First-principles data

[DD-r2SCAN] β-Ga2O3 (C2/m), Fe on Ga's site next to Mg on Ga's site, in its lowest form at each charge (remark: not checked against measurements): relaxation volume (charge state +1, electron reservoir at the VBM) = -0.6 Å^3, relaxation volume in charge state +1 with the Fermi level at the conduction band minimum = 6.6 Å^3
[GGA-PBEsol] polar orthorhombic (Pca21) Hf0.5Zr0.5O2 with Ce on 12.5% of the cation sites, (001) film at -2% biaxial strain, one quasi-random Hf14Zr14Ce4O64 cell, uniform polarization reversal through the tetragonal structure (remark: not checked against measurements): transition-state energy for polarization switching, relative to the initial polar state = 34.4 meV per formula unit, energy of the switched state relative to the initial state, with the dopant sites unchanged = 4.9 meV per formula unit, Ps along c (ΔP/2) = 53.3 μC cm⁻²
[LAK with a full core hole on r2SCAN geometries] a-GaZnO (Ga:Zn = 1:1), O atom (neighbours Ga at 1.87 Å (which has 5 O), Zn at 1.94 Å (4 O), Ga at 2.07 Å (5 O), Zn at 2.21 Å (5 O)), melt-quench model no. 8, without defects, 1 eV smearing, energy calibration from the experimental ZnO peak position (remark: not checked against measurements; a learned potential made the glass): maximum cross-section σ_max of the 1st of 3 O K-edge absorption peaks = 1.14 Mb, σ_peak (O K-edge, 2nd of 3 peaks) = 0.65 Mb, O K-edge XAS peak height (absolute cross section, 3rd of 3 peaks) = 0.74 Mb
[PBE0-D3(BJ) on r2SCAN+rVV10 geometries] HfSiO4 in non-crystalline form, reaction Hf-O + HBr → Hf-Br + H-O of one molecule with one Hf-O bond, single typical site: bond length 2.02 Å, Hf under attack with 6 O neighbors, departing O with 3 Hf neighbors and angles to the bond of 113° and 147° (remark: a learned potential made the glass; the molecule splits at another bond first; the attacked bond doesn't fully break): calculated Γ-point band gap of the product supercell = 6.17 eV
[r2SCAN on HSE06 geometries] low quartz (SiO2), Na_i–Sn_Si pair, charge 0, spin 1/2, about C1 symmetry, nucleus: Na with 6 O at 2.19 to 2.42 Å, part of the defect, 2.89 Å from the atom with the most spin (remark: the isotropic part lacks core polarization): isotropic hyperfine constant A_iso of ²³Na = 1.63 MHz, anisotropic HFCC b for Na-23 (A_parallel = a + 2b) = 0.35 MHz
[r²SCAN] a-GaZnO (Ga:Zn = 1:2), O atom (bonded to 2 Ga and 2 Zn; 3.49 Å from the defect) at an O vacancy (charge +2; the missing O was bonded to 4 Zn; nearest metals Zn at 1.9 Å, Zn at 2.1 Å, Zn at 2.4 Å, Zn at 3.0 Å and Zn at 3.3 Å) (remark: not checked against measurements; a learned potential made the glass; without the cell's charged background, about 0.2 eV higher per unit of positive charge; with the core hole its sign may differ): initial-state chemical shift of the O 1s binding energy from its mean in the defect-free film = 0.15 eV, ΔEB(O 1s, initial state) with respect to the same site in the defect-free cell = -0.05 eV
[r²SCAN] Ru2Al3 (I4/mmm), Zr on Ru's site (remark: not checked against measurements): Zr impurity formation energy, referenced to bulk Zr and bulk Ru = 1.61 eV
[r2SCAN molecular dynamics] pristine Ru(0001), one impact of a neutral 75 eV Ar atom, 0° off-normal, 0 K slab, initial line of flight 0.77 Å from Ru in the top layer and 1.30 Å from Ru at z = 2.0 Å, depth z positive into the slab from the outermost host atom (remark: one trajectory, not a mean): depth of the incident particle at 0.7 fs = -4.02 angstrom, depth of the incident particle at 4.1 fs = -3.37 angstrom, depth of the incident particle at 7.5 fs = -2.72 angstrom, depth of the incident particle at 10.9 fs = -2.07 angstrom, depth of the incident particle at 14.5 fs = -1.42 angstrom, depth of the incident particle at 17.7 fs = -0.93 angstrom
[harmonic transition-state theory on optB88-vdW//rev-vdW-DF2] dissociation of adsorbed HCOOH into adsorbed COOH and H on Pt(111) (remark: the same calculation in rev-vdW-DF2 missed its lab check on barriers): log10 k_fwd (s⁻¹) at 200 °C = 6.2, log10 k_fwd (s⁻¹) at 300 °C = 7.4, log10 k_fwd (s⁻¹) at 400 °C = 8.2, log10 of the backward rate constant in site⁻¹ s⁻¹ at 300 °C and unit coverages = 4.0, log10 of the reaction probability per incident gas molecule at 300 °C = -3.6
[harmonic transition-state theory on optB88-vdW//rev-vdW-DF2] reaction RuCp2* → Ru(cyclo[CCHCHCHCH])(Cp)* + H* on Al-terminated RuAl(100) precovered with 2.5 (Cp) per nm², 1.61 nm² of surface per periodic cell (remark: the same calculation in rev-vdW-DF2 missed its lab check on clean surfaces' barriers; the saddle has no imaginary mode on a rigid slab; the barrier may be too low, as DFT didn't follow the whole path; DFT didn't follow the whole path; may be too fast, as any rise to the separated fragments isn't counted): log10 k_fwd (s⁻¹) at 200 °C = -2.8, log10 k_fwd (s⁻¹) at 300 °C = -0.3, log10 k_fwd (s⁻¹) at 400 °C = 1.4, log10 of the reactive uptake coefficient at 300 °C, excluding site blocking by the layer = -9.8
[CCSD(T)//ωB97X-D3(BJ)] the gas-phase oxidative addition RhH(CO)3 + Cl2 → RhHCl2(CO)3 (remark: the same calculation in ωB97M-V missed its lab check on transition metals' reaction enthalpies; the path may end in a higher isomer of the product): molar reaction enthalpy ΔrH at T = 298 K = -214.6 kJ mol⁻¹
[rev-vdW-DF2] bond-breaking step Mo(CH2CHCHCH2)3* → Mo(CH2CHCHCH2)2(CH2CHCCH2)* + hydrogen adatom on molybdenum (110) with a preadsorbed NH density of 9.1 nm⁻², 1.75 nm² of surface per periodic cell (remark: this method missed its lab check on clean surfaces' barriers; the layer has a lower arrangement that the search missed; any barrier to entering the layer is left out): energy of the activated complex relative to the reactant in the gas phase = -0.92 eV